formula, symmetry, theory, remark, enthalpy of mixing ΔH_mix from the I4/m end members Tl2TeCl4I2 and Tl2TeCl4Br2 [meV atom⁻¹]
Tl2TeCl4IBr, I4, LDA, doubtful: it includes the strain energy of another functional's geometry, 3.565